First-principles data

* gas-phase reaction NbF4(hmds) → NbF4 + hmds, hmds: bis(trimethylsilyl)amido: a collision-limit estimate on CCSD(T)//PBE0-D3(BJ) (remark: not checked against measurements) log10 of an upper bound on the high-pressure rate constant in s⁻¹ (200 °C) -21.7, log10 of an upper bound on the high-pressure rate constant in s⁻¹ (300 °C) -14.2, log10 of an upper bound on the high-pressure rate constant in s⁻¹ (400 °C) -8.9
* gas-phase reaction Ca(iPr-amd)2 → Ca(iPr-amd) + iPr-amd, iPr-amd: N,N'-diisopropylacetamidinato: a collision-limit estimate on PBE0-D3(BJ) (remark: not checked against measurements) log10 of an upper bound on the high-pressure rate constant in s⁻¹ (200 °C) -25.2, log10 of an upper bound on the high-pressure rate constant in s⁻¹ (300 °C) -17.2, log10 of an upper bound on the high-pressure rate constant in s⁻¹ (400 °C) -11.5
* the gas-phase reaction WI6 → WI5 + I: a collision-limit estimate on PBE0-D3(BJ) (remark: not checked against measurements) log10 of an upper bound on the high-pressure rate constant in s⁻¹ (200 °C) 11.0, log10 of an upper bound on the high-pressure rate constant in s⁻¹ (300 °C) 12.3, log10 of an upper bound on the high-pressure rate constant in s⁻¹ (400 °C) 13.1
* the gas-phase reaction PtI4 → PtI3 + I: a collision-limit estimate on ωB97M(2)//PBE0-D3(BJ) (remark: not checked against measurements; the program warned about an electronic state; a species has a lower, rearranged form) log10 of an upper bound on the high-pressure rate constant in s⁻¹ (200 °C) 3.1, log10 of an upper bound on the high-pressure rate constant in s⁻¹ (300 °C) 5.5, log10 of an upper bound on the high-pressure rate constant in s⁻¹ (400 °C) 7.2
* the gas-phase reaction [TaI5]2 → 2 TaI5: a collision-limit estimate on ωB97M-V//PBE0-D3(BJ) (remark: not checked against measurements) log10 of an upper bound on the high-pressure rate constant in s⁻¹ (200 °C) 12.6
* the gas-phase reaction InMe(NH2)2 → In(NH2)2 + Me: a collision-limit estimate on PBE0-D3(BJ) (remark: not checked against measurements) log10 of an upper bound on the high-pressure rate constant in s⁻¹ (200 °C) -10.7, log10 of an upper bound on the high-pressure rate constant in s⁻¹ (300 °C) -5.7, log10 of an upper bound on the high-pressure rate constant in s⁻¹ (400 °C) -2.3
* gas-phase reaction SiH3(CF3) → SiH2(CF3) + H: a collision-limit estimate on PBE0-D3(BJ) (remark: not checked against measurements) log10 of an upper bound on the high-pressure rate constant in s⁻¹ (200 °C) -23.5, log10 of an upper bound on the high-pressure rate constant in s⁻¹ (300 °C) -16.4, log10 of an upper bound on the high-pressure rate constant in s⁻¹ (400 °C) -11.4
* the gas-phase reaction Cr(iPr-fmd)3 → Cr(iPr-fmd)2 + iPr-fmd, iPr-fmd: N,N'-diisopropylformamidinato: a collision-limit estimate on PBE0-D3(BJ) (remark: not checked against measurements) log10 of an upper bound on the high-pressure rate constant in s⁻¹ (200 °C) -6.2, log10 of an upper bound on the high-pressure rate constant in s⁻¹ (300 °C) -1.3, log10 of an upper bound on the high-pressure rate constant in s⁻¹ (400 °C) 2.2